First-principles data

Within BLYP, Ag₄TiTe₄ (I4̄2m, no. 121) ((110)-plane biaxial strain: -4.5%, cell clamped out of plane) is found to have an energy relative to the unstrained structure of 31.48 meV atom⁻¹ and a mean in-plane stress σ_∥ (positive = tensile) of -3.830 GPa.